DFT results

| Formula | Space group | Theory | Remark | Result |
|---|---|---|---|---|
| monoclinic Ag$_2$SiTe$_3$ | No. 8 | SevenNet-l3i5 (machine-learned potential) | - | highest Gamma-point phonon wavenumber of the calculated cell 359.9 cm-1 |
| monoclinic CsRb$_2$Bi$_3$Te$_2$SSe$_3$ | No. 8 | GGA-PBEsol | - | highest Gamma-point phonon wavenumber of the calculated cell 194.5 cm-1; enthalpy of mixing ΔH$_{mix}$ from the Cm end members Cs$_3$Bi$_3$Te$_2$SSe$_3$ and Rb$_3$Bi$_3$Te$_2$SSe$_3$ 1.423 meV per atom |
| monoclinic Y$_4$In$_2$O$_9$ | No. 8 | SevenNet-0+D3(BJ) (machine-learned potential) | - | highest Gamma-point phonon wavenumber of the calculated cell 616.6 cm-1 |
| triclinic BaCaSn | No. 2 | PET-OMAD-S (machine-learned potential) | - | highest Gamma-point phonon wavenumber of the calculated cell 162.8 cm-1 |
| monoclinic SiSe$_2$ | No. 14 | rVV10 | - | highest Gamma-point phonon wavenumber of the calculated cell 447.0 cm-1 |
| monoclinic Si$_2$SO$_3$ | No. 5 | r2SCAN+D3(BJ)-ATM | - | highest Gamma-point phonon wavenumber of the calculated cell 1070 cm-1; enthalpy of mixing ΔH$_{mix}$ from the I$\bar{4}$2d end members SiS$_2$ and SiO$_2$ 59.51 meV per atom |
| monoclinic ZrTiAu$_2$Al$_2$ | No. 12 | EAM (force field) | doubtful: it relaxed to a cell whose proportions differ from the given one's by over 8% | highest Gamma-point phonon wavenumber of the calculated cell 238.9 cm-1 |
| SiSSe | Cc | HSE | - | highest Gamma-point phonon wavenumber of the calculated cell 531.5 cm-1 |
| cubic Al$_3$InSb$_4$ | No. 215 | r²SCAN | - | highest Gamma-point phonon wavenumber of the calculated cell 324.4 cm-1; enthalpy of mixing ΔH$_{mix}$ from the F$\bar{4}$3m end members InSb and AlSb 7.249 meV per atom |
| K2PdO2 | Immm | GGA-PBEsol | - | highest Gamma-point phonon wavenumber of the calculated cell 533.0 cm-1 |
| monoclinic Hf$_2$ZrN$_4$ | No. 12 | r²SCAN | - | highest Gamma-point phonon wavenumber of the calculated cell 754.7 cm-1; enthalpy of mixing ΔH$_{mix}$ from the C2/m end members Hf$_3$N$_4$ and Zr$_3$N$_4$ 2.898 meV per atom |
| triclinic Cs$_2$ZnPo$_2$ | No. 2 | GGA-PBEsol | - | highest Gamma-point phonon wavenumber of the calculated cell 276.4 cm-1 |
| CaHN | Ama2 | HSE | - | highest Gamma-point phonon wavenumber of the calculated cell 3332 cm-1 |
| monoclinic Sr$_4$Br$_7$Cl | No. 6 | HSE | - | highest Gamma-point phonon wavenumber of the calculated cell 174.5 cm-1; enthalpy of mixing ΔH$_{mix}$ from the Pnma end members SrBr$_2$ and SrCl$_2$ 2.318 meV per atom |
| tetragonal SrCaMo$_2$O$_8$ | No. 82 | r²SCAN | - | highest Gamma-point phonon wavenumber of the calculated cell 902.2 cm-1; enthalpy of mixing ΔH$_{mix}$ from the I41/a end members SrMoO$_4$ and CaMoO$_4$ 8.058 meV per atom |
| tetragonal HfPbO$_4$ | No. 88 | r²SCAN | - | highest Gamma-point phonon wavenumber of the calculated cell 675.2 cm-1 |